| formula | space group | case | theory | remark | transition level above valence band (-1/-2) [eV] | transition level below conduction band (-1/-2) [eV] |
|---|---|---|---|---|---|---|
| monoclinic HfO₂ | - | Hᵢ-Hᵢ, N↑ − N↓ equivalent to 1 μB at q = -1 and 0 μB at q = -2, higher-lying local minimum at q = -1 | HISS | one charge is never the lowest (negative U); it has rearranged away from the named sites; the pair isn't bound at some charges; this method missed its lab check | 3.42 | 3.16 |
| 4H-SiC | P6₃mc | point defect Ir_{Si}, Si_h site, net magnetic moment 2 μB when the charge is -1 and 3 μB when it is -2 | HISS | this method missed its lab check | 3.09 | 0.59 |